crystal	symmetry	method	calculated E_gap [eV]
trigonal KInUCl₆	P-31c	hybrid DFT (HSE06)	2.93
Cs4PbSn3Cl12	Im-3m	hybrid DFT (HSE06)	1.48
rhombohedral Na₂PbMnBr₆	R3	r2SCAN+U+rVV10	3.70
Ce2UAs2N2	C2/m	hybrid DFT (HSE06)	1.07